Relaxed structures from a DFT study of the etch step (*Ge)(*GeH)GeF2 → the surface without it + GeF2(g) (GeF2 leaving; once the site has reacted with 1 HF) on Ge(110), with one H on each top Ge atom

They can include metastable forms, forms that only their symmetry keeps from distorting, and reference structures, such as a clean host or a free molecule. Many lattices were held, and may come from another functional. Learned potentials proposed many of the starting structures, and made any amorphous part.

A slab (2 F, 60 Ge and 24 H atoms), relaxed in r2SCAN+rVV10 with the first 24 atoms held:
86
Lattice="11.9997 0 0 0 11.3135 0 0 0 25" pbc="T T F"
H 2 0.518 6
H 6 0.518 6
H 10 0.518 6
H 0 3.724 6
H 4 3.724 6
H 8 3.724 6
H 2 6.175 6
H 6 6.175 6
H 10 6.175 6
H 0 9.381 6
H 4 9.381 6
H 8 9.381 6
Ge 2 1.414 7.253
Ge 6 1.414 7.253
Ge 10 1.414 7.253
Ge 0 2.828 7.253
Ge 4 2.828 7.253
Ge 8 2.828 7.253
Ge 2 7.071 7.253
Ge 6 7.071 7.253
Ge 10 7.071 7.253
Ge 0 8.485 7.253
Ge 4 8.485 7.253
Ge 8 8.485 7.253
Ge 9.993 0.009 9.238
Ge 0.006 4.236 9.237
Ge 4.007 4.234 9.236
Ge 7.997 4.233 9.247
Ge 10.004 5.644 9.228
Ge 2.005 5.658 9.235
Ge 6.002 5.656 9.236
Ge 4.002 9.907 9.238
Ge 8.003 9.903 9.245
Ge 11.986 9.916 9.225
Ge 1.998 11.31 9.235
Ge 5.998 0.005 9.26
Ge 2.007 1.394 11.237
Ge 0.009 2.807 11.224
Ge 3.995 2.826 11.238
Ge 8.003 2.805 11.246
Ge 10.017 7.048 11.22
Ge 1.978 7.141 11.18
Ge 6.017 7.079 11.225
Ge 4.013 8.499 11.234
Ge 8.032 8.468 11.228
Ge 11.979 8.527 11.224
Ge 6.004 1.393 11.297
Ge 10.003 1.388 11.258
Ge 3.902 4.389 13.113
Ge 0.014 4.239 13.19
Ge 7.967 4.219 13.237
Ge 9.997 5.606 13.197
Ge 5.981 5.663 13.211
Ge 1.924 5.764 13.161
Ge 6.06 11.177 13.242
Ge 8.07 9.791 13.285
Ge 0.01 9.894 13.262
Ge 4.002 9.866 13.267
Ge 2.021 11.31 13.252
Ge 10.009 11.309 13.281
H 5.133 2.22 14.559
Ge 3.88 2.994 15.061
Ge 2.034 1.453 15.21
Ge 10.082 1.462 15.244
Ge 0.057 2.851 15.184
Ge 6 7.023 15.223
Ge 10.04 6.969 15.194
Ge 1.995 7.085 15.207
Ge 4.017 8.435 15.241
Ge 11.982 8.441 15.227
Ge 8.089 2.861 15.273
Ge 8.045 8.328 15.262
Ge 6.497 1.013 15.364
F 7.569 11.203 16.23
H 4.271 3.687 16.376
H 0.056 3.766 16.433
H 10.095 6.038 16.431
H 1.995 6.1 16.403
H 5.961 6.076 16.448
H 2.111 0.62 16.505
H 10.146 0.595 16.517
H 8.034 3.76 16.52
H 11.936 9.341 16.486
H 4.024 9.356 16.482
F 5.229 0.888 16.586
H 8.117 9.088 16.592

A slab (2 F, 60 Ge and 24 H atoms), relaxed in r2SCAN+rVV10 with the first 24 atoms held:
86
Lattice="11.9997 0 0 0 11.3135 0 0 0 25" pbc="T T F"
H 2 0.518 6
H 6 0.518 6
H 10 0.518 6
H 0 3.724 6
H 4 3.724 6
H 8 3.724 6
H 2 6.175 6
H 6 6.175 6
H 10 6.175 6
H 0 9.381 6
H 4 9.381 6
H 8 9.381 6
Ge 2 1.414 7.253
Ge 6 1.414 7.253
Ge 10 1.414 7.253
Ge 0 2.828 7.253
Ge 4 2.828 7.253
Ge 8 2.828 7.253
Ge 2 7.071 7.253
Ge 6 7.071 7.253
Ge 10 7.071 7.253
Ge 0 8.485 7.253
Ge 4 8.485 7.253
Ge 8 8.485 7.253
Ge 4 4.232 9.246
Ge 0.017 4.252 9.246
Ge 8.004 4.272 9.202
Ge 5.983 5.665 9.245
Ge 10.01 5.658 9.234
Ge 7.995 9.891 9.234
Ge 11.99 9.882 9.246
Ge 1.992 11.307 9.247
Ge 5.99 11.297 9.226
Ge 9.998 11.304 9.226
Ge 2.028 5.68 9.256
Ge 3.992 9.891 9.258
Ge 6.019 1.415 11.198
Ge 9.995 1.396 11.217
Ge 3.997 2.815 11.246
Ge 7.996 2.837 11.152
Ge 11.992 2.817 11.229
Ge 11.991 8.439 11.232
Ge 7.981 8.451 11.213
Ge 1.994 1.4 11.25
Ge 9.966 7.018 11.263
Ge 2.029 7.099 11.269
Ge 5.971 7.058 11.264
Ge 4.041 8.585 11.343
Ge 7.857 4.11 13.23
Ge 11.921 4.214 13.232
Ge 1.935 5.648 13.241
Ge 0.071 9.833 13.221
Ge 8.05 9.862 13.191
Ge 10.078 11.217 13.163
Ge 2.005 0.029 13.284
Ge 6.269 0.227 13.323
Ge 3.915 4.218 13.253
Ge 5.927 5.623 13.263
Ge 9.893 5.559 13.26
Ge 4.137 10.098 13.384
Ge 7.542 2.099 14.679
Ge 9.8 1.278 15.132
H 4.831 1.8 15.226
Ge 11.715 2.793 15.205
Ge 9.976 7.026 15.206
Ge 2.005 7.09 15.207
Ge 5.994 7.076 15.228
Ge 8.008 8.448 15.183
Ge 11.976 8.426 15.21
Ge 4.01 8.496 15.243
Ge 1.729 1.442 15.263
Ge 3.7 2.846 15.261
H 6.844 2.423 16.03
H 9.832 0.386 16.395
H 8.042 9.353 16.44
H 1.784 0.53 16.511
H 3.866 3.706 16.525
H 11.673 3.691 16.464
H 2.063 6.196 16.471
H 6.004 6.179 16.491
H 9.965 6.154 16.485
H 11.93 9.34 16.459
H 3.968 9.274 16.587
Ge 5.992 0.204 17.061
F 4.804 1.141 17.964
F 7.333 0.453 18.169

A slab (59 Ge and 24 H atoms), relaxed in r2SCAN+rVV10 with the first 24 atoms held:
83
Lattice="11.9997 0 0 0 11.3135 0 0 0 25" pbc="T T F"
H 2 0.518 6
H 6 0.518 6
H 10 0.518 6
H 0 3.724 6
H 4 3.724 6
H 8 3.724 6
H 2 6.175 6
H 6 6.175 6
H 10 6.175 6
H 0 9.381 6
H 4 9.381 6
H 8 9.381 6
Ge 2 1.414 7.253
Ge 6 1.414 7.253
Ge 10 1.414 7.253
Ge 0 2.828 7.253
Ge 4 2.828 7.253
Ge 8 2.828 7.253
Ge 2 7.071 7.253
Ge 6 7.071 7.253
Ge 10 7.071 7.253
Ge 0 8.485 7.253
Ge 4 8.485 7.253
Ge 8 8.485 7.253
Ge 4.001 4.233 9.248
Ge 0.016 4.253 9.244
Ge 8.006 4.272 9.201
Ge 5.985 5.663 9.241
Ge 10.01 5.66 9.234
Ge 7.992 9.893 9.234
Ge 11.988 9.88 9.247
Ge 1.991 11.306 9.245
Ge 5.989 11.301 9.229
Ge 9.996 11.303 9.227
Ge 2.028 5.679 9.257
Ge 3.994 9.892 9.255
Ge 1.995 1.409 11.241
Ge 6.025 1.418 11.204
Ge 9.997 1.403 11.214
Ge 4.002 2.816 11.249
Ge 8.001 2.843 11.151
Ge 11.994 2.826 11.231
Ge 11.989 8.435 11.232
Ge 7.977 8.458 11.215
Ge 9.959 7.019 11.266
Ge 2.032 7.101 11.27
Ge 5.973 7.058 11.257
Ge 4.045 8.587 11.337
Ge 7.865 4.104 13.233
Ge 11.929 4.232 13.232
Ge 1.95 5.657 13.249
Ge 0.069 9.842 13.21
Ge 8.04 9.882 13.184
Ge 10.075 11.224 13.157
Ge 2.012 0.027 13.262
Ge 6.261 0.252 13.344
Ge 3.929 4.216 13.262
Ge 5.94 5.623 13.255
Ge 9.892 5.569 13.268
Ge 4.141 10.101 13.37
Ge 7.536 2.12 14.703
Ge 9.801 1.297 15.115
Ge 1.745 1.44 15.235
Ge 11.731 2.793 15.189
Ge 2.012 7.112 15.212
Ge 5.997 7.088 15.208
Ge 9.97 7.054 15.208
Ge 11.979 8.443 15.202
Ge 4.021 8.516 15.239
Ge 7.997 8.476 15.177
Ge 3.65 2.933 15.325
H 4.857 2.042 15.65
H 6.895 2.496 16.048
H 9.85 0.407 16.382
H 7.987 9.392 16.428
H 11.939 9.361 16.449
H 1.787 0.527 16.486
H 11.709 3.678 16.46
H 3.493 3.941 16.483
H 2.055 6.232 16.486
H 6.012 6.2 16.478
H 9.963 6.192 16.496
H 4.02 9.314 16.568
